Calculated properties

compound, system, functional, remark, result
inward diffusion of N at the Si/Ti-terminated C54-TiSi2(131) surface, "axes a < b < c, 1.4 N atoms/nm², from its most stable site on the surface to that up to 2.15 Å deep", RPBE + harmonic transition-state theory on rescaled rev-vdW-DF2 geometries and vibrations, not checked against measurements, log₁₀(k/s⁻¹) at 200 °C -2.7; log₁₀(k/s⁻¹) at 300 °C 0.2; log₁₀(k/s⁻¹) at 400 °C 2.2
O diffusion into the Si/Ti-terminated Ti5Si3(0001) surface, "θ_O = 10.4 nm⁻² (5 atoms/cell), least-bound adatom, IS: lowest on-surface minimum, FS: lowest subsurface minimum at depth ≤ 2.15 Å, rest of the adlayer still adsorbed", rev-vdW-DF2 + harmonic transition-state theory, "not checked against measurements; metastable, as a structure with one of the layer's atoms under the surface lies lower; the saddle leads to a state with another adatom moved", log₁₀(k/s⁻¹) at 200 °C 5.0; log₁₀(k/s⁻¹) at 300 °C 6.4; log₁₀(k/s⁻¹) at 400 °C 7.4
diffusion of subsurface O toward the Al/Ru-terminated RuAl(110) surface, "least tightly bound of 8 adsorbed O per cell (10.5 per nm²), returning to its most stable surface site from its most stable site up to 2.15 Å below, with the others kept on the surface", rev-vdW-DF2 + harmonic transition-state theory, not checked against measurements; the saddle leads to a state with another adatom moved, log₁₀(k/s⁻¹) at 200 °C 8.1; log₁₀(k/s⁻¹) at 300 °C 8.9; log₁₀(k/s⁻¹) at 400 °C 9.5
out-diffusion of sulfur at the stepped (211) surface of iridium, "S_sub → S_ads at 1.4 atoms nm⁻², minimum-energy sites, subsurface site taken within the first 2.15 Å", r²SCAN+rVV10 + harmonic transition-state theory on rescaled rev-vdW-DF2 geometries and vibrations, not checked against measurements; a host atom moved far off its site; the saddle leads to a state with a displaced host atom, log₁₀(k/s⁻¹) at 200 °C 10.9; log₁₀(k/s⁻¹) at 300 °C 11.3; log₁₀(k/s⁻¹) at 400 °C 11.6
porous organosilicate glass (SiCOH) with a CH3:Si ratio of 2:3 (Si27C18O45H54 model), "reaction Si-CH3 + CH3OH → Si-OCH3 + CH4 of one molecule with one Si-CH3 bond, one bond selected for low E_product, r = 1.85 Å, θ(Si–C–X) = 111°/111°/112°, nearest neighbors of attacked Si: 3 O and 1 C, of leaving C: 3 H and 1 Si", transition-state theory on r²SCAN+rVV10, not checked against measurements; the glass is a bond-switching model; may be several orders of magnitude too high; no tunnelling or back reaction, "intrinsic rate constant at 25 °C with the molecule in place at the bond (log10 of the value in s⁻¹) -24.4; base-10 logarithm of the per-bond reaction rate in s⁻¹ under equilibrium with the gas phase (p = 1 bar, T = 25 °C) -25.2"
N diffusion toward the bulk at the (111) face of Ni in its ferromagnetic state, "θ_N = 2.1 atoms/nm², lowest surface minimum → lowest subsurface minimum ≤ 2.15 Å deep", rev-vdW-DF2 + harmonic transition-state theory, this method missed its lab check, log₁₀(k/s⁻¹) at 200 °C 1.5; log₁₀(k/s⁻¹) at 300 °C 3.5; log₁₀(k/s⁻¹) at 400 °C 4.9
inward migration of atomic boron at the (10-11) surface of ruthenium, "1.5 B atoms/nm², from the lowest-energy site within 2.15 Å below the surface to the lowest-energy site at a depth of 2.15–4.3 Å", rev-vdW-DF2 + harmonic transition-state theory, not checked against measurements; a host atom moved far off its site, log₁₀(k/s⁻¹) at 200 °C -11.6; log₁₀(k/s⁻¹) at 300 °C -7.4; log₁₀(k/s⁻¹) at 400 °C -4.4
O diffusion into the Ni/Si-terminated NiSi(010) surface, "cell axes with b < a < c, weakest-bound atom of 10.4 O/nm² adsorbed (6 per cell), the other adatoms kept on the surface, from the most stable surface site into the most stable site within the top 2.15 Å", rev-vdW-DF2 + harmonic transition-state theory, "not checked against measurements; a whole plane shifted sideways, so it may depend on the slab's size", log₁₀(k/s⁻¹) at 200 °C -12.8; log₁₀(k/s⁻¹) at 300 °C -8.3; log₁₀(k/s⁻¹) at 400 °C -5.1
inward diffusion of N at the Al-terminated γ-TiAl(110) surface, "indices of the four-atom cell, the most weakly bound atom of an adsorbed layer of 4.4 N atoms/nm² (3 per cell), with the others left on the surface, from its most stable site up to 2.15 Å deep to that 2.15 to 5 Å deep", r²SCAN+rVV10 + harmonic transition-state theory on rescaled rev-vdW-DF2 geometries and vibrations, not checked against measurements; the slab may have a lower magnetic state; the shallow and deep sites lie at nearly one depth, log₁₀(k/s⁻¹) at 200 °C -10.4; log₁₀(k/s⁻¹) at 300 °C -6.3; log₁₀(k/s⁻¹) at 400 °C -3.4
subsurface H migration toward the (111) surface of Mo, "outward hop (≤2.15 Å deep → surface) of the weakest-bound H from a 15.5 nm⁻² layer (8 per cell), most stable site to most stable site, other adatoms kept on the surface, no tunneling correction", rev-vdW-DF2 + harmonic transition-state theory, "not checked against measurements; a lower route may have been missed; rough, as the saddle is mainly a motion of other atoms", log₁₀(k/s⁻¹) at 200 °C 11.4; log₁₀(k/s⁻¹) at 300 °C 11.7; log₁₀(k/s⁻¹) at 400 °C 11.9
outward diffusion of O at the Cu(111) surface, "the most weakly bound atom of an adsorbed layer of 5.9 O atoms/nm² (3 per cell), with the others left on the surface, from its most stable site 2.15 to 4.3 Å deep to that up to 2.15 Å deep", BEEF-vdW + harmonic transition-state theory on rescaled rev-vdW-DF2 geometries and vibrations, "not checked against measurements; metastable, as a structure with another adatom moved lies lower; a lower minimum on the inner side makes the barrier from there higher; the saddle leads to a state with another adatom moved", log₁₀(k/s⁻¹) at 200 °C 9.4; log₁₀(k/s⁻¹) at 300 °C 10.0; log₁₀(k/s⁻¹) at 400 °C 10.4
near-surface B out-diffusion in tetragonal WSi2(112) (Si-terminated), "1.2 B atoms/nm², from the lowest-energy site at a depth of 2.15–4.3 Å to the lowest-energy site within 2.15 Å below the surface", r²SCAN+rVV10 + harmonic transition-state theory on rescaled rev-vdW-DF2 geometries and vibrations, not checked against measurements; a lower route may have been missed; the saddle leads to a state with a displaced host atom, log₁₀(k/s⁻¹) at 200 °C 2.8; log₁₀(k/s⁻¹) at 300 °C 4.6; log₁₀(k/s⁻¹) at 400 °C 5.9
amorphous SiBCN with 8% H (modelled as Si28B24N54C8H10), "reaction Si-N + CH3OH → Si-OCH3 + H-N of one molecule with one Si-N bond, at one 1.79 Å bond picked as typical, with the attacked Si bonded to 4 N, and the leaving N to 3 Si at angles of 114° and 132° to the bond", transition-state theory on r²SCAN+rVV10, not checked against measurements; the glass is a bond-switching model; other bonds change too; this glass's gap and easiest reactions may be those of defects; may be several orders of magnitude too high; the attacked bond doesn't fully break; no tunnelling or back reaction, "intrinsic rate constant at 25 °C with the molecule in place at the bond (log10 of the value in s⁻¹) -46.7; base-10 logarithm of the per-bond reaction rate in s⁻¹ under equilibrium with the gas phase (p = 1 bar, T = 25 °C) -46.7"
outward diffusion of N at the Sc-terminated ScSi(010) surface, "axes c < a < b, the most weakly bound atom of an adsorbed layer of 10.3 N atoms/nm² (6 per cell), with the others left on the surface, from its most stable site 2.15 to 4.3 Å deep to that up to 2.15 Å deep", rev-vdW-DF2 + harmonic transition-state theory, not checked against measurements; a host atom moved far off its site, log₁₀(k/s⁻¹) at 200 °C -0.3; log₁₀(k/s⁻¹) at 300 °C 2.0; log₁₀(k/s⁻¹) at 400 °C 3.6
"hydrogenated amorphous silicon, with 10% H (modelled as H12Si108)", "reaction Si-H + NH3 → Si-NH2 + H2 of one molecule with one Si-H bond, at one 1.5 Å bond picked as typical, with the attacked Si bonded to H at 1.50, Si at 2.35, Si at 2.36 and Si at 2.36 Å, and the leaving H to 1 Si", transition-state theory on r²SCAN+rVV10, not checked against measurements; a learned potential made the glass; may be several orders of magnitude too high; the highest of 2 saddles; no tunnelling or back reaction, intrinsic rate constant at 25 °C with the molecule in place at the bond (log10 of the value in s⁻¹) 9.2
"OH-containing amorphous SiO2 (OH/Si molar ratio 1/6, cell composition Si36O75H6)", "reaction Si-OH + CH3OH → Si-OCH3 + H2O of one molecule with one Si-OH bond, one site selected for low TS energy, d(Si–O) = 1.61 Å, ∠Si–O–H = 120°, attacked Si with 4 O neighbors, leaving O with 1 H and 1 Si", transition-state theory on r²SCAN+rVV10, not checked against measurements; the glass is a bond-switching model; may be several orders of magnitude too high; no tunnelling or back reaction, "intrinsic rate constant at 25 °C with the molecule in place at the bond (log10 of the value in s⁻¹) -1.2; base-10 logarithm of the per-bond reaction rate in s⁻¹ under equilibrium with the gas phase (p = 1 bar, T = 25 °C) -3.5"
amorphous TiSi2O6 network, "reaction Si-O + H2O → Si-OH + H-O of one molecule with one Si-O bond, one site chosen for a low-lying TS, bond length 1.61 Å, attacked Si neighbors: 4 O, leaving O neighbors: 1 Si + 2 Ti, angles to the bond: 111°, 138°", transition-state theory on r²SCAN+rVV10, "not checked against measurements; a learned potential made the glass; other bonds change too; the search is unsure in glasses with a metal; includes the molecule's move from another atom, where it may react more easily; the attacked bond doesn't fully break; no tunnelling or back reaction", intrinsic rate constant at 400 °C with the molecule in place at the bond (log10 of the value in s⁻¹) 6.1; intrinsic rate constant at 900 °C with the molecule in place at the bond (log10 of the value in s⁻¹) 9.1
amorphous Ta2O5 network, "reaction Ta-O + HCl → Ta-Cl + H-O of one molecule with one Ta-O bond, for one 2.01 Å Ta–O bond chosen for its low-energy transition state, attacked Ta coordinated by 5 O, leaving O by 3 Ta, Ta–O–Ta angles 100° and 141° to that bond", transition-state theory on r²SCAN+rVV10, not checked against measurements; a learned potential made the glass; may be several orders of magnitude too high; the search is unsure in glasses with a metal; the attacked bond doesn't fully break; no tunnelling or back reaction, "intrinsic rate constant at 25 °C with the molecule in place at the bond (log10 of the value in s⁻¹) 8.6; base-10 logarithm of the per-bond reaction rate in s⁻¹ under equilibrium with the gas phase (p = 1 bar, T = 25 °C) 0.0"
amorphous ZnSnO3, "reaction Zn-O + H2O → Zn-OH + H-O of one molecule with one Zn-O bond, at one 2 Å bond picked for a low transition state, with the attacked Zn bonded to 4 O, and the leaving O to 2 Zn and 1 Sn at angles of 97° and 125° to the bond", transition-state theory on r²SCAN+rVV10, "not checked against measurements; a learned potential made the glass; other bonds change too; the search is unsure in glasses with a metal; includes the molecule's move from another atom, where it may react more easily; no tunnelling or back reaction", intrinsic rate constant at 400 °C with the molecule in place at the bond (log10 of the value in s⁻¹) 9.4; intrinsic rate constant at 900 °C with the molecule in place at the bond (log10 of the value in s⁻¹) 10.8
amorphous Ta3N5 network, "reaction Ta-N + H2 → Ta-H + H-N of one molecule with one Ta-N bond, at one 2.2 Å bond selected for low transition-state and product energies, attacked Ta coordinated by 6 N, leaving N by 3 Ta, Ta–N–Ta angles of 94° and 172° to the breaking bond", transition-state theory on r²SCAN+rVV10, not checked against measurements; a learned potential made the glass; may be several orders of magnitude too high; the search is unsure in glasses with a metal; the attacked bond doesn't fully break; no tunnelling or back reaction, "intrinsic rate constant at 25 °C with the molecule in place at the bond (log10 of the value in s⁻¹) 9.0; base-10 logarithm of the per-bond reaction rate in s⁻¹ under equilibrium with the gas phase (p = 1 bar, T = 25 °C) -6.5"
amorphous Al2SiO5, "reaction Al-O + HBr → Al-Br + H-O of one molecule with one Al-O bond, at one 2.09 Å bond picked for a low transition state, with the attacked Al bonded to 5 O, and the leaving O to 1 Si and 2 Al at angles of 92° and 132° to the bond", transition-state theory on r²SCAN+rVV10, not checked against measurements; a learned potential made the glass; may be several orders of magnitude too high; the search is unsure in glasses with a metal; no tunnelling or back reaction, "intrinsic rate constant at 25 °C with the molecule in place at the bond (log10 of the value in s⁻¹) 0.1; base-10 logarithm of the per-bond reaction rate in s⁻¹ under equilibrium with the gas phase (p = 1 bar, T = 25 °C) 0.1"
amorphous SiCN:H dielectric whose H atomic fraction is 21% (represented by Si46N32C26H28), "reaction Si-N + HCl → Si-Cl + H-N of one molecule with one Si-N bond, one representative scissile bond of 1.73 Å making angles of 121° and 122° at N, first shells: 2 N and 2 C around the attacked Si, 3 Si around the leaving N", transition-state theory on r²SCAN+rVV10, not checked against measurements; the glass is a bond-switching model; this glass's gap and easiest reactions may be those of defects; the attacked bond doesn't fully break; no tunnelling or back reaction, "intrinsic rate constant at 400 °C with the molecule in place at the bond (log10 of the value in s⁻¹) 6.0; base-10 logarithm of the per-bond reaction rate in s⁻¹ under equilibrium with the gas phase (p = 1 bar, T = 400 °C) -9.5; intrinsic rate constant at 900 °C with the molecule in place at the bond (log10 of the value in s⁻¹) 8.9; base-10 logarithm of the per-bond reaction rate in s⁻¹ under equilibrium with the gas phase (p = 1 bar, T = 900 °C) -3.0"
subsurface O migration toward the (0001) surface of Ti, "1.9 O atoms/nm², from the lowest-energy site at a depth of 2.15–4.3 Å to the lowest-energy site within 2.15 Å below the surface", RPBE + harmonic transition-state theory on rescaled rev-vdW-DF2 geometries and vibrations, "the same calculation in rev-vdW-DF2 missed its lab check; magnetic, but relaxed without spin; a lower route may have been missed", log₁₀(k/s⁻¹) at 200 °C -9.5; log₁₀(k/s⁻¹) at 300 °C -5.6; log₁₀(k/s⁻¹) at 400 °C -2.8
H diffusion into the Si/Ti-terminated TiSi(210) surface, "axes b < c < a, 1.0 H atoms/nm², from its most stable site up to 2.15 Å deep to that 2.15 to 4.3 Å deep, no tunneling", RPBE + harmonic transition-state theory on rescaled rev-vdW-DF2 geometries and vibrations, not checked against measurements, log₁₀(k/s⁻¹) at 200 °C 3.9; log₁₀(k/s⁻¹) at 300 °C 5.5; log₁₀(k/s⁻¹) at 400 °C 6.7